Task: estimate the learned potential, on a structure that it relaxed and DFT didn't result for a (001)-oriented surface of Ca3Pt4Zn7 (No. 12).
Answer: hydrogen adsorption energy predicted by a machine-learning interatomic potential on a structure optimised by the potential rather than by DFT -0.22 eV, ML-potential ΔE_ads(CO) on the ML-relaxed, not DFT-relaxed, structure -0.63 eV and machine-learning force field (MLFF) ΔE_ads(H) − ΔE_ads(CO) after MLFF relaxation with no DFT refinement 0.42 eV